Computed values

At the r2SCAN + T-matrix and Boltzmann transport level, Cr on Zn's site in wurtzite ZnO (P63mc) (charge +2, 2 unpaired electrons, no free-carrier scattering, 1e20 defects/cm³) (remark: this method missed its lab check on dopants that give free carriers; the defect's scattering is probably a little low; leaves out scattering by the defect's spin or reorientation) shows a mean phonon-defect scattering rate (1.5 THz) of 1.3 ns⁻¹, a mean phonon-defect scattering rate (2 THz) of 4.5 ns⁻¹, a mean phonon-defect scattering rate (3 THz) of 47 ns⁻¹ and a mean phonon-defect scattering rate (4 THz) of 57 ns⁻¹.
At the PBEsol (partly with r2SCAN force constants) + T-matrix and Boltzmann transport level, a nickel interstitial defect in monoclinic Ga2O3 (charge state +2, 2 unpaired electrons, free-carrier scattering neglected, defect concentration 1 × 10²⁰ cm⁻³) (remark: the same calculation in r2SCAN missed its lab check on dopants that give free carriers; the defect's scattering is probably a little low; leaves out scattering by the defect's spin or reorientation; the longest shear waves are probably too slow) shows a mean phonon-defect scattering rate (1 THz) of 1.0 ns⁻¹.
At the r2SCAN + T-matrix and Boltzmann transport level, arsenic at the indium position in InP (charge state +1, 1 unpaired electron, free-carrier scattering neglected, defect concentration 1 × 10²⁰ cm⁻³) (remark: this method missed its lab check on dopants that give free carriers; the defect's scattering is probably a little low; leaves out scattering by the defect's spin or reorientation) shows a mean phonon-defect scattering rate (0.5 THz) of 0.27 ns⁻¹, a mean phonon-defect scattering rate (1 THz) of 7.4 ns⁻¹, a mean phonon-defect scattering rate (1.5 THz) of 70 ns⁻¹, a mean phonon-defect scattering rate (2 THz) of 46 ns⁻¹ and a mean phonon-defect scattering rate (3 THz) of 71 ns⁻¹.
According to HSE06 (partly with r2SCAN force constants) + T-matrix and Boltzmann transport, Si on N's site in wurtzite GaN (P63mc) (neutral, 1 unpaired electron, 1e20 defects/cm³) (remark: the same calculation in r2SCAN missed its lab check; leaves out scattering by the defect's spin or reorientation; the change in the bonds probably reaches beyond the atoms calculated; from a small supercell, whose images affect the defect strongly) has a mean phonon-defect scattering rate (1 THz) of 1.2 ns⁻¹, a mean phonon-defect scattering rate (1.5 THz) of 7.9 ns⁻¹, a mean phonon-defect scattering rate (2 THz) of 40 ns⁻¹, a mean phonon-defect scattering rate (3 THz) of 150 ns⁻¹, a mean phonon-defect scattering rate (4 THz) of 170 ns⁻¹ and a mean phonon-defect scattering rate (6 THz) of 86 ns⁻¹.
According to r2SCAN + T-matrix and Boltzmann transport, V_O in m-ZrO2 (fourfold-coordinated O site, neutral, defect concentration 1×10²⁰ cm⁻³) (remark: this method missed its lab check; the host's anharmonic force constants fit less well than usual; a lower structure may have been missed; this charge state may not be the stable one) has a mean phonon-defect scattering rate (1.5 THz) of 0.62 ns⁻¹, a mean phonon-defect scattering rate (2 THz) of 1.9 ns⁻¹, a mean phonon-defect scattering rate (3 THz) of 12 ns⁻¹, a mean phonon-defect scattering rate (4 THz) of 25 ns⁻¹, a mean phonon-defect scattering rate (6 THz) of 29 ns⁻¹ and a mean phonon-defect scattering rate (8 THz) of 29 ns⁻¹.
At the PBEsol (partly with r2SCAN force constants) + T-matrix and Boltzmann transport level, cadmium at the silicon position in zincblende GeSi (F-43m, cubic) (ordered host, 1×10²⁰ defects per cm³ in charge state -2, excluding free-carrier scattering) (remark: the same calculation in r2SCAN missed its lab check on dopants that give free carriers; the real, disordered material conducts heat much less well) shows a mean phonon-defect scattering rate (0.5 THz) of 0.048 ns⁻¹, a mean phonon-defect scattering rate (1 THz) of 1.4 ns⁻¹, a mean phonon-defect scattering rate (1.5 THz) of 210 ns⁻¹, a mean phonon-defect scattering rate (2 THz) of 57 ns⁻¹, a mean phonon-defect scattering rate (3 THz) of 84 ns⁻¹ and a mean phonon-defect scattering rate (4 THz) of 74 ns⁻¹.
At the HSE06 (partly with r2SCAN force constants) + T-matrix and Boltzmann transport level, a copper interstitial defect in MgO (charge state +2, 1 unpaired electron, free-carrier scattering neglected, defect concentration 1 × 10²⁰ cm⁻³) (remark: the same calculation in r2SCAN missed its lab check on dopants that give free carriers; the defect's scattering is probably a little low; leaves out scattering by the defect's spin or reorientation; rough, as an atom is too loosely held to be harmonic) shows a mean phonon-defect scattering rate (2 THz) of 160 ns⁻¹, a mean phonon-defect scattering rate (3 THz) of 310 ns⁻¹, a mean phonon-defect scattering rate (4 THz) of 360 ns⁻¹, a mean phonon-defect scattering rate (6 THz) of 250 ns⁻¹, a mean phonon-defect scattering rate (8 THz) of 230 ns⁻¹ and a mean phonon-defect scattering rate (12 THz) of 290 ns⁻¹.
According to HSE06 (partly with r2SCAN force constants) + T-matrix and Boltzmann transport, interstitial W in BN (F-43m) (neutral, 1e20 defects/cm³) (remark: the same calculation in r2SCAN missed its lab check; from a small supercell, whose images affect the defect strongly) has a mean phonon-defect scattering rate (3 THz) of 13 ns⁻¹, a mean phonon-defect scattering rate (4 THz) of 110 ns⁻¹, a mean phonon-defect scattering rate (6 THz) of 730 ns⁻¹, a mean phonon-defect scattering rate (8 THz) of 380 ns⁻¹, a mean phonon-defect scattering rate (12 THz) of 360 ns⁻¹ and a mean phonon-defect scattering rate (16 THz) of 290 ns⁻¹.